Calculated properties

At the LAK on r2SCAN geometries level, an O atom (bonded to 1 In and 2 Ga; 3.74 Å from the defect) at interstitial H (charge -1; as H on metal; nearest metals Zn at 1.7 Å, In at 2.1 Å, Zn at 2.9 Å, In at 2.9 Å and Ga at 3.3 Å) in amorphous InGaZnO4 of low density (4.75 g/cm³) (remark: such values missed their lab check; a learned potential made the glass; usually not the lowest form at this charge) shows an oxygen-17 quadrupolar coupling C_Q of 4.94 MHz.
According to r2SCAN, Ti at the Σ13 (510)[001] symmetric tilt grain boundary in bcc Mo (substituting for Mo 2.2 Å from the boundary plane, one solute atom per 0.76 nm²) (remark: this method missed its lab check) has a ΔE_seg (bulk Mo substitutional reference, negative = exothermic segregation) of 0.14 eV.